Computed values

Task: estimate the r²SCAN+rVV10 result for triclinic Au5Ge2As3 in P-1.
Answer: ρ 11.01 g cm⁻³, formation energy ΔEcp relative to the most competing phases 25 meV per atom, E_coh 3.68 eV/atom and density of states at the Fermi level 0.17 per eV per atom

Q: What does r²SCAN give for trigonal Ni4Co3V9B18N18Cl32 in P3m1 (remark: the magnetic order is undecided)?
A: The magnetization M is 0.1 μ_B/atom.

Task: estimate the r²SCAN+rVV10 result for orthorhombic BiICl2 in Cmcm.
Answer: magnetization M 0.0 μ_B/atom

Task: estimate the PBEsol+DMFT at 600 K with a fixed double counting result for orthorhombic Cr3CAs in Cmcm (double counting: fixed, bands: pbesol, kelvin: 600).
Answer: relative DMFT spectral weight of the magnetic ions at the poorer gap edge (taken as 0 for no gap or a gap set by a wide band) 0.00 %

Q: What does HSE give for monoclinic SrMnFe3O7 in C2?
A: The theoretical band-gap energy is 3.0 eV.

Q: What does r²SCAN+rVV10 give for monoclinic Na4MgWO6(010) surface in C2 (remark: may be polar)?
A: The specific surface energy is 1.2 J/m2.

Q: What does r²SCAN+rVV10 give for monoclinic Ga3WN5 in Pc?
A: The average volume per atom is 11 Å³/atom.

Q: What does r²SCAN give for monoclinic GeSi2O6 in C2/c?
A: The formation enthalpy is -2.6 eV/atom.

Task: estimate the r²SCAN+U result for Zn7Fe2O10 in R3m.
Answer: formation enthalpy -1.7 eV/atom

Q: What does r²SCAN+rVV10 give for tetragonal K5AgO2S(110) surface in P4/mmm?
A: The specific surface energy is 0.5 J/m2.

Q: What does r²SCAN give for BiCr2O5 in P212121?
A: The shear modulus G is 65 GPa and the Young's modulus is 160 GPa.

Q: What does GGA-PBEsol give for cubic Ti6AlSb in Pm-3?
A: The ρ is 5.42 g cm⁻³, the formation energy ΔEcp relative to the most competing phases is 31 meV per atom and the density of states at the Fermi level is 1.54 per eV per atom.